At the r²SCAN level, YbMgAu (Pnma) shows a principal EFG component V_zz at the Mg site of -0.68 ×10²¹ V/m², an electric field gradient asymmetry η at the magnesium nucleus of 0.08, a magnitude of e²qQ/h at the Mg site of 3.28 MHz and a frequency of the uppermost Mg NQR line of 0.984 MHz. At the r²SCAN level, Zn2CuPd6 (P42/mnm) shows a principal EFG component V_zz at the Cu site of -1.49 ×10²¹ V/m², an electric field gradient asymmetry η at the copper nucleus of 0.83, a magnitude of e²qQ/h at the Cu site of 7.91 MHz, a frequency of the uppermost Cu NQR line of 4.38 MHz, a principal EFG component V_zz at the Zn site of -0.82 ×10²¹ V/m² and an electric field gradient asymmetry η at the zinc nucleus of 0.78. At the r²SCAN level, CoNi3Se2S2 (Cmm2) shows a principal EFG component V_zz at the Co site of -0.14 ×10²¹ V/m², an electric field gradient asymmetry η at the cobalt nucleus of 0.80, a magnitude of e²qQ/h at the Co site of 1.43 MHz, a frequency of the uppermost Co NQR line of 0.285 MHz, a principal EFG component V_zz at the Se site of 4.76 ×10²¹ V/m² and an electric field gradient asymmetry η at the selenium nucleus of 0.02. According to r²SCAN, Nb4VIr5 (P4/mmm) has a principal EFG component V_zz at the V site of 1.88 ×10²¹ V/m², an electric field gradient asymmetry η at the vanadium nucleus of 0.56, a magnitude of e²qQ/h at the V site of 2.37 MHz and a frequency of the uppermost V NQR line of 0.490 MHz.